According to r2SCAN+rVV10, orthorhombic AgZnSeBr (space group Pca21, #29) has a calculated density of 5.40 g cm⁻³, an energy relative to competing phases of 38 meV atom⁻¹ and an E_coh of 2.84 eV atom⁻¹.
According to DFT (r2SCAN), orthorhombic ScPtGa (space group Pnma, #62) has a calculated density of 9.94 g cm⁻³, an energy relative to competing phases of -67 meV atom⁻¹, an E_coh of 5.33 eV atom⁻¹ and a total DOS at the Fermi energy of 0.43 per eV per atom.
At the DFT (r2SCAN) level, Y18Al13Zr18N27 (space group P-3m1) (no spin) shows a calculated density of 5.72 g cm⁻³, an E_coh of 6.11 eV atom⁻¹ and a total DOS at the Fermi energy of 0.246 per eV per atom.
According to r2SCAN+rVV10, tetragonal CaSb2O4 (space group P42/mbc, #135) has a calculated density of 4.51 g cm⁻³, an energy relative to competing phases of 78 meV atom⁻¹ and an E_coh of 4.74 eV atom⁻¹.
According to r2SCAN+rVV10, rhombohedral LiInS2 (space group R-3m, #166) has a calculated density of 4.16 g cm⁻³, an energy relative to competing phases of 12 meV atom⁻¹ and an E_coh of 3.72 eV atom⁻¹. In the lab, LiInS2 (Pna21) shows a density of 3.52 g/cm³ (single crystal, as-grown, yellowish).
According to r2SCAN+rVV10, tetragonal CdI2 (space group P42/nmc, #137) has a calculated density of 4.99 g cm⁻³ and an E_coh of 2.09 eV atom⁻¹. In experiments on CdI2 (phase not stated), the cohesive energy is 126.4 kcal/mol (298 K). In experiments on CdI2 (α), the density is 5.67 g/cm³.
According to DFT (r2SCAN), orthorhombic FeCoB2 (space group Pmc21, #26) has a calculated density of 7.27 g cm⁻³, an energy relative to competing phases of 41 meV atom⁻¹ and a total DOS at the Fermi energy of 0.32 per eV per atom.
At the DFT (r2SCAN) level, trigonal ScHfTiC2 (space group P-3m1, #164) shows a calculated density of 6.83 g cm⁻³, an energy relative to competing phases of 81 meV atom⁻¹, an E_coh of 6.84 eV atom⁻¹ and a total DOS at the Fermi energy of 0.33 per eV per atom.
According to DFT (r2SCAN), rhombohedral Mg2Pt13Ag5 (space group R3m, #160) has a calculated density of 16.59 g cm⁻³, an energy relative to competing phases of 36 meV atom⁻¹, an E_coh of 4.83 eV atom⁻¹ and a total DOS at the Fermi energy of 0.75 per eV per atom.
At the DFT (r2SCAN) level, monoclinic Pt15TcS16 (space group C2/m, #12) shows a calculated density of 10.61 g cm⁻³, an energy relative to competing phases of 101 meV atom⁻¹ and an E_coh of 4.79 eV atom⁻¹.
According to DFT (r2SCAN), cubic spinel ZnIn2O4 has a calculated density of 6.70 g cm⁻³, an energy relative to competing phases of 32 meV atom⁻¹ and an E_coh of 4.25 eV atom⁻¹.
According to DFT (r2SCAN), tetragonal Rh3ZnGeTe (space group P4/nmm, #129) has a calculated density of 9.12 g cm⁻³, an energy relative to competing phases of 90 meV atom⁻¹, an E_coh of 4.42 eV atom⁻¹ and a total DOS at the Fermi energy of 0.33 per eV per atom.
According to DFT (r2SCAN), tetragonal RbMgP (space group P4/nmm, #129) has a calculated density of 2.91 g cm⁻³, an energy relative to competing phases of -116 meV atom⁻¹ and an E_coh of 2.73 eV atom⁻¹.
At the r2SCAN+rVV10 level, monoclinic KSi2Se4 (space group C2/m, #12) shows a calculated density of 3.26 g cm⁻³, an energy relative to competing phases of 102 meV atom⁻¹ and an E_coh of 3.72 eV atom⁻¹.
According to DFT (r2SCAN), hexagonal Ge3N4 (space group P-6, #174) has a calculated density of 4.94 g cm⁻³, an energy relative to competing phases of 126 meV atom⁻¹ and an E_coh of 4.44 eV atom⁻¹. Measurements on Ge3N4 (rhombohedral, R-3) find a density of 5.25 g/cm³ (pycnometry).
At the DFT (r2SCAN) level, Zr2WOs3 (space group R-3m) shows a calculated density of 15.08 g cm⁻³, an energy relative to competing phases of 50 meV atom⁻¹, an E_coh of 7.66 eV atom⁻¹ and a total DOS at the Fermi energy of 0.99 per eV per atom.